reaction Ru(cymene)(tmm)* → Ru(CH2C(CH)CH2)(cymene)* + H* on Ru(0001) precovered with 5.0 H per nm², 1.59 nm² cell, cymene: p-cymene, tmm: trimethylenemethane | harmonic transition-state theory on RPBE//rev-vdW-DF2 (remark: the search may have missed a lower arrangement of the layer; any barrier to entering the layer is left out; may be too fast, as any rise to the separated fragments isn't counted) | base-10 logarithm of the reaction probability per incident gas molecule at 300 °C, if not blocked by the layer -16.1
surface reaction NH3_ads → NH2_ads + H_ads on Mo(321) with 9.0 × 10¹⁴ cm⁻² of preadsorbed C, 1.11 nm² surface supercell | harmonic transition-state theory on rev-vdW-DF2 (remark: this method missed its lab check on clean surfaces' barriers; the surface itself rearranges; the search may have missed a lower arrangement of the layer; may include a further rebuilding of the surface; any barrier to entering the layer is left out) | base-10 logarithm of the reaction probability per incident gas molecule at 300 °C, if not blocked by the layer 0.0